Task: estimate the r²SCAN+rVV10 result for O-deficient, Ag-doped monoclinic ZrO2 (P21/c), 6.25% of cation sites holding Ag and 4.69% of O sites empty for charge neutrality (stress-free, one quasi-random Zr30Ag2O61 cell).
Answer: mean qB(O) -1.33 e